{"formula": "bilayer of HfSSe (S-Hf-Se from the bottom) on HfSe₂ in AbC CaB stacking", "case": "anion positions in capital letters, lowest plane first, strained to remove the lattice mismatch", "xc": "HSE06-D3(BJ) on r2SCAN+rVV10 geometries", "remark": "not checked against measurements; sensitive to the layer spacing, which this method didn't relax", "energy relative to AbC AbC stacking [meV per unit cell]": 124.77}
{"formula": "parallel bilayer of MgCl2 on SnS2 with its upper layer shifted 7/12 of the cell's long diagonal from AbC CaB stacking", "case": "strain-matched to a common lattice, stacking letters run upward with anion sites capitalized, AbC AbC falls at 1/3", "xc": "r2SCAN+rVV10", "remark": "not checked against measurements", "energy relative to AbC AbC stacking [meV per unit cell]": 6.28, "interlayer spacing between the facing atomic planes [Å]": 3.209, "electrostatic potential step (vacuum above minus below) [mV]": 73.8}
{"formula": "bilayer of BiTeI (Te-Bi-I from the bottom) in AbC CaB stacking", "case": "site letters run upward through the stack, cations lowercase and anions uppercase", "xc": "optB86b-vdW", "remark": "not checked against measurements; sensitive to the choice of valence shells", "energy relative to AbC AbC stacking [meV per unit cell]": 99.31, "interlayer spacing between the facing atomic planes [Å]": 3.970}
{"formula": "parallel bilayer of CdI2-type CaBr2 midway between AbC AbC and AbC BcA stacking", "case": "site letters run upward through the stack, cations lowercase and anions uppercase", "xc": "HSE06-D3(BJ) on r2SCAN+rVV10 geometries", "remark": "not checked against measurements; sensitive to the layer spacing, which this method didn't relax", "energy relative to AbC AbC stacking [meV per unit cell]": 20.72}
{"formula": "parallel bilayer of MgBr2 midway between AbC AbC and AbC BcA stacking", "case": "site letters run upward through the stack, cations lowercase and anions uppercase", "xc": "optB86b-vdW", "remark": "not checked against measurements; sensitive to the choice of valence shells", "energy relative to AbC AbC stacking [meV per unit cell]": 12.35, "interlayer spacing between the facing atomic planes [Å]": 3.362}
{"formula": "bilayer of ZrSSe (S-Zr-Se from the bottom) in AbC BcA stacking", "case": "site letters run upward through the stack, cations lowercase and anions uppercase", "xc": "optB86b-vdW", "remark": "not checked against measurements; sensitive to the choice of valence shells", "energy relative to AbC AbC stacking [meV per unit cell]": 30.49, "interlayer spacing between the facing atomic planes [Å]": 3.120}
{"formula": "bilayer of HfSSe (S-Hf-Se from the bottom) in AbC BcA stacking", "case": "site letters run upward through the stack, cations lowercase and anions uppercase", "xc": "r2SCAN+rVV10", "remark": "not checked against measurements", "energy relative to AbC AbC stacking [meV per unit cell]": 20.70, "electrostatic potential step (vacuum above minus below) [mV]": -122.8, "electron transfer from the lower layer to the upper [×10¹² cm⁻²]": 0.53}
{"formula": "SnSSe (Se-Sn-S from the bottom) on ZrS₂ bilayer with the ZrS₂ layer on AbC and the SnSSe layer on BcA sites", "case": "anion positions in capital letters, lowest plane first, strained to remove the lattice mismatch", "xc": "optB86b-vdW", "remark": "not checked against measurements; sensitive to the choice of valence shells", "energy relative to AbC AbC stacking [meV per unit cell]": 16.69, "interlayer spacing between the facing atomic planes [Å]": 3.092}